Calculated properties

A Ga atom (with a share of the trapped electrons; neighbours O at 1.81, 1.83 and 1.97 Å; nearest metal Ga at 2.46 Å; 2.46 Å from the defect) at interstitial H (charge -1; as a hydroxyl; nearest metals Zn at 2.4 Å, Ga at 2.5 Å, In at 2.5 Å, In at 2.8 Å and Ga at 3.2 Å) in a-InGaZnO4 at a low density of 5.53 g/cm³ was studied in HSE06 on r2SCAN geometries (remark: such values missed their lab check; a learned potential made the glass; metals trap two of the electrons, and in HSE06 such forms are almost never as stable as charge +1; includes a lasting rearrangement of the glass), where its ⁷¹Ga C_Q equals 18.6 MHz and its asymmetry parameter η of the electric field gradient tensor equals 0.37.
The etch step (*O)SiF3 + COF2(g) → *OCOF + SiF4(g) (COF2 breaking the last Si-O back bond; once the site has reacted with 1 HF) on hydroxylated α-quartz SiO2(0001) (9.7 geminal silanols/nm²) (1.44 nm² surface cell) was studied in r2SCAN+rVV10, where its vacuum-referenced highest occupied eigenvalue of the slab prior to the step equals -8.18 eV, its lowest unoccupied level of the slab relative to the vacuum level before reaction equals -1.92 eV and its change Δp in the outward component of the cell's electric dipole moment from the starting surface to the activated complex equals -0.30 e Å.
the CH3C(C)CH + O → CH3C(C)C + OH reaction with all species adsorbed on Ru(0001) was studied in rev-vdW-DF2 (remark: this method missed its lab check), where its barrier height from the separately adsorbed reactants equals 1.73 eV.
The silicon–magnesium complex (SiHf–MgHf) in monoclinic HfO2 (charge -2, atom: Si with 4 O at 1.64 to 1.70 Å, part of the defect) was studied in PBEsol ΔSCF on r2SCAN geometries (remark: such values missed their lab check; the frozen core may make Si's shifts 10 to 20% too large), where its ΔE_B(Si 2p) relative to Si_Hf (q = 0) equals -0.68 eV.
A surface O atom (bonded to 5 Al; 2.2 Å below the adsorbate-free surface's top heavy atom; one of 2 alike) beside the adsorbed product of the step HfCl4 → HfCl3* + Cl* on bare α-Al2O3(0001) (coverage 0.73 per nm²) was studied in HSE06 ΔSCF on r2SCAN+rVV10 geometries (remark: its lab check passed, but had no case like this; the product may have lower forms), where its O 1s core-electron binding energy (CEBE) from the adsorbate-free substrate's vacuum level on a scale anchored to one measured line equals 535.79 eV and its XPS chemical shift of O 1s from the substrate component equals 0.56 eV.